First-principles data

| formula | case | theory | result |
|---|---|---|---|
| reactant complex of the gas-phase ligand exchange Pt(CH3)3Cp + AlCl3 → Pt(CH3)2CpCl + Al(CH3)Cl2 | singlet spin state | ωB97X-D3(BJ) | Pt–C distance (bond broken in the reaction) 2.03 angstrom; Mayer bond order of the Pt–C bond broken in the reaction 0.98; Al–Cl distance (bond broken in the reaction) 2.19 angstrom; Mayer bond order of the Al–Cl bond broken in the reaction 0.92; d(Pt–Cl) for the bond formed by the reaction 2.53 angstrom; Pt-Cl Mayer bond order (bond formed by the reaction) 0.28 |
| gas-phase protolysis Pt(CH3O)(CH3)(cod) + CH3OH → Pt(CH3O)2(cod) + CH4 | cod: 1,5-cyclooctadiene | ωB97X-D3(BJ) | first reactant's reacting Pt–C bond length 2.04 angstrom; first-reactant Mayer bond order for the Pt–C bond that undergoes reaction 0.94; Pt partial charge in the first reactant (Hirshfeld scheme) 0.44 e; second reactant's reacting H–O bond length 0.96 angstrom; H–O Mayer bond order in the second reactant (reacting bond) 0.98 |
| gas-phase protolysis Pt(MeCp)(CH3)2(OH) + H2O → Pt(MeCp)(CH3)(OH)2 + CH4 | - | ωB97X-D3(BJ) | first reactant's reacting Pt–C bond length 2.05 angstrom; first-reactant Mayer bond order for the Pt–C bond that undergoes reaction 0.95; Pt partial charge in the first reactant (Hirshfeld scheme) 0.54 e; second reactant's reacting H–O bond length 0.96 angstrom; H–O Mayer bond order in the second reactant (reacting bond) 1.00 |
| product complex of the gas-phase ligand exchange PtH(MeCp)(CH3)2 + AlH3 → PtH2(MeCp)(CH3) + AlH2(CH3) | singlet spin state | ωB97X-D3(BJ) | Pt–C distance (bond broken in the reaction) 3.77 angstrom; Mayer bond order of the Pt–C bond broken in the reaction 0.00; Al–H distance (bond broken in the reaction) 2.08 angstrom; Mayer bond order of the Al–H bond broken in the reaction 0.16; d(Pt–H) for the bond formed by the reaction 1.57 angstrom; Pt-H Mayer bond order (bond formed by the reaction) 0.70 |